Simulation summary

ZnInGaO4 (R3m), Na on Zn's site, ordered model, charge -1, no free-carrier scattering, 1e20 defects/cm³ by HSE06 (partly with r2SCAN force constants) + T-matrix and Boltzmann transport (remark: the same calculation in r2SCAN missed its lab check on dopants that give free carriers; the change in the bonds probably reaches beyond the atoms calculated; the real, disordered material conducts heat much less well) -> average defect scattering rate of 1.5 THz phonons from mass contrast alone 0.18 ns⁻¹
single F atom on free-standing single-layer 1H-MoS₂ with a monovacancy in the upper S plane by RPBE-D3(0) on r2SCAN+rVV10 geometries (remark: r2SCAN+rVV10 missed the one such barrier measured; bonds of the sheet break open; the atom probably desorbs more easily than it passes; partly strain, at r2SCAN+rVV10's lattice constant) -> translocation barrier from the upper-side landing site 5.83 eV, ΔE‡ for passage from below, landing-site reference 3.71 eV
Ir(CH2CHCHCH2)Cp adsorbed on Ir(211) precovered with 7.7 O per nm², 1.82 nm² cell by rev-vdW-DF2 -> shortest Ir(adsorbate)–Ir(surface) bond length 2.65 Å, d_min(C–Ir), adsorbate C to surface Ir 2.13 Å, largest Ir-C bond length inside the adsorbate 2.27 Å, length of the longest C-C bond within the adsorbed species 1.47 Å
Hf-doped BaZrO₃ perovskite (4 Hf replacing Zr per 8 f.u.), one quasi-random cell, stress-free, space group P2/m by DFT (PBEsol) (remark: not checked against measurements; its symmetry isn't settled) -> lowest zone-centre optical mode frequency (40-atom cell, LO–TO splitting neglected) 17 cm⁻¹, highest optical phonon frequency at q = 0 (40-atom cell, no non-analytical correction) 804 cm⁻¹
hydroxylated MgO(111), with 13.1 bridging OH per nm², reaction O-H* + Si2Cl6 → O-Si(SiCl3)Cl2* + HCl (first ligand exchange; SiCl3 = trichlorosilyl), 0.91 nm² cell by transition-state theory on r2SCAN+rVV10 (remark: this method missed its lab check on barriers) -> log10(r/s⁻¹) per free site from the gas at 1 Torr and 200 °C -1.5, log10(r/s⁻¹) per free site from the gas at 1 Torr and 300 °C -1.2, log10(r/s⁻¹) per free site from the gas at 1 Torr and 400 °C -1.0, common logarithm of the rate constant in s⁻¹ for passing over the barrier from the start of the reaction path at 100 °C 5.5, common logarithm of the rate constant in s⁻¹ for passing over the barrier from the start of the reaction path at 200 °C 6.8, common logarithm of the rate constant in s⁻¹ for passing over the barrier from the start of the reaction path at 300 °C 7.7
OH-terminated α-cristobalite SiO₂(101), 4.9 single SiOH/nm², reaction O-SnMe(NMe2)2* + O3 → O-Sn(NMe2)2(OOOMe)* (oxidant's insertion; following O-H* + SnMe(NMe2)3 → O-SnMe(NMe2)2* + HNMe2; the grafted Sn is bonded to one O of the surface), 1.63 nm² cell by HSE06-D3(BJ)//r2SCAN+rVV10 (remark: not checked against measurements) -> energy change on going from the separated reactants to the product -2.33 eV
A-type La₂O₃, carbon atom occupying a lanthanum lattice site (C_La), net spin 0 μB at charge -1 and 1 μB at charge -2, in a metastable form at charge -1 by hybrid DFT (HSE06) (remark: it has rearranged away from the named sites; one charge is never the lowest (negative U); the same atoms are lower as another defect; the host also self-traps holes; from an extrapolated curve; such barriers missed their lab check, and real ones can be far lower) -> nonradiative hole capture barrier in the Marcus approximation, charge state -2 before capture 1.92 eV
β-Ga2O3 (C2/m), As on Ga's site, on the Ga site with 6 O neighbours at a mean 2.00 Å, net spin 1 μB at charge +1 and 0 μB at charge 0, in a metastable form at charge +1 by DD-r2SCAN (remark: one charge is never the lowest (negative U)) -> total mass-weighted distortion ΔQ (+1/0) 3.02 amu^½ Å, ΔR_max between charge states +1 and 0 0.27 Å
cubic Sc2O3 (Ia-3), F on O's site next to interstitial H, charge 0, C1 symmetry, local vibrational mode: the highest of 3 by RPBE at r2SCAN's lattice -> ω_harm (80-site cell, 1 k-point) 1392 cm⁻¹
balanced reaction W(CH₃)₆(g) + 12 O₃(g) ⟶ W(s) + 12 O₂(g) + 9 H₂(g) + 6 CO₂(g) by rev-vdW-DF2 (remark: this method missed its lab check, putting depositions too far uphill) -> reaction energy (electronic) -40.19 eV, ΔG_rxn (200 °C, each gas at 1 bar) -49.91 eV, ΔG_rxn (300 °C, each gas at 1 bar) -51.67 eV, ΔG_rxn (400 °C, each gas at 1 bar) -53.43 eV
Ge(110)-H surface, reaction GaCl3(g) + H* → GaCl2* + HCl(g) (exchange with a surface group; the two bonds swap partners) at a surface Ge atom, 1.36 nm² cell by r2SCAN+rVV10 -> d(Ga–Ge) at the TS (bond formed) 2.58 Å, d(Cl–H) at the TS (bond formed) 1.60 Å, transition-state interatomic distance of the Ge–H bond broken in the reaction 1.99 Å, transition-state interatomic distance of the Ga–Cl bond broken in the reaction 2.39 Å, lower bound on the imaginary mode frequency at the first-order saddle point 845 cm⁻¹
protolytic elimination of HF from Ti(CH₃O)₃F + CH₃OH to form Ti(CH₃O)₄ in the gas phase by PW6B95-D3(BJ)//ωB97X-D3(BJ) (remark: the same calculation in ωB97M-V missed its lab check on transition metals' reaction enthalpies) -> enthalpy of reaction at 298 K 47.0 kJ/mol